Q: What does LAK with a full core hole on r2SCAN geometries give for an O atom (neighbours Ga at 1.86 Å (which has 3 O), In at 2.12 Å (5 O), In at 2.19 Å (5 O); 3.13 Å from the defect) at an O vacancy (charge 0; the missing O was bonded to 1 In, 1 Ga and 2 Zn; nearest metals Ga at 1.5 Å, In at 1.9 Å, Zn at 2.4 Å, Zn at 2.5 Å and Zn at 3.6 Å) in low-density non-crystalline InGaZnO4 (mass density 5.24 g/cm³) (spectrum broadened by 1 eV, photon energies calibrated using the experimental ZnO peak) (remark: not checked against measurements; a learned potential made the glass)?
A: The O K-edge absorption intensity at the top of peak 1 of 3 (as a cross section) is 0.91 Mb, the absolute height of the 2nd of 3 peaks in the oxygen K-edge absorption spectrum is 0.60 Mb and the O K-edge XANES peak cross-section (peak 3 of 3) is 0.66 Mb.